ordered InAs0.8Sb0.2 [I-4, tetragonal] | r²SCAN | unit-cell parameter a: 9.795 Å | c-axis length: 6.199 Å | mass density: 5.559 g/cc | average nearest-neighbor distance: 2.664 Å
Na2Li2SSe [P4mm, tetragonal] | HSE | unit-cell parameter a: 4.101 Å | c-axis length: 6.649 Å | mass density: 2.537 g/cc | average nearest-neighbor distance: 2.618 Å